DFT results

Formula; Theory; new Ru–I bond length in the first product [Å]; Ru–I Mayer bond order in the first product (new bond); net atomic charge of Ru in the first product by Hirshfeld partitioning [e]; H–C internuclear separation for the new bond in the second-listed product [Å]; Mayer bond order between the newly bonded H and C atoms in the second product
gas-phase protolysis RuCp2 + HI → RuCpI + CpH; ωB97X-D3(BJ); 2.55; 0.98; 0.28; 1.11; 0.92